DFT results

monoclinic CsKCuAs [P2_1/m] / r²SCAN+rVV10 / electron effective mass along b 0.21 mₑ / electron mass parallel to the a-axis 0.46 mₑ / conduction-band effective mass normal to the (001) plane 1.4 mₑ
trigonal Y2GeBr2 [P-3m1] / r²SCAN+rVV10 / electron mass m* in the basal (ab) plane 0.25 mₑ / effective electron mass in the c direction 1.2 mₑ
monoclinic CaLaMgNbO6 [Cm] / r²SCAN / electron effective mass along b 1.0 mₑ / effective electron mass in the c direction 2.4 mₑ
triclinic CsIrHF6 [P1] / r²SCAN / electron effective mass at 7° from the c axis 30 mₑ
monoclinic SrGa2Ge2O8 [P2_1/c] / r²SCAN / electron effective mass along b 0.41 mₑ / m_e* perpendicular to that axis 0.42 mₑ
orthorhombic Ba2HgSb2 [Cmc2_1] / r²SCAN+rVV10 / electron effective mass along b 0.10 mₑ / effective electron mass in the c direction 0.21 mₑ / electron mass parallel to the a-axis 0.23 mₑ
monoclinic Rb2KUBr8 [P2/m] / r²SCAN+U / effective electron mass along a* 18 mₑ / effective electron mass in the c direction 48 mₑ
KGaI4 [P21/c] / r²SCAN+rVV10 / electron effective mass at 7° from the c axis 0.66 mₑ / electron effective mass along b 4.2 mₑ / electron effective mass at 7° from the normal to the bc plane 6.3 mₑ
monoclinic KAgGaF6 [C2] / r²SCAN / electron effective mass along b 11 mₑ / electron effective mass at 12° from the normal to the bc plane 17 mₑ
rhombohedral Li4TbY3S8 [R-3m] / r²SCAN / electron mass m* in the basal (ab) plane 0.46 mₑ / effective electron mass in the c direction 0.57 mₑ
tetragonal AmAtF [P4/nmm] / r²SCAN+rVV10 / electron mass m* in the basal (ab) plane 0.22 mₑ / effective electron mass in the c direction 0.26 mₑ
orthorhombic SnOF2 [Pca2_1] / r²SCAN+rVV10 / effective electron mass in the c direction 0.37 mₑ / electron mass parallel to the a-axis 0.39 mₑ / electron effective mass along b 0.67 mₑ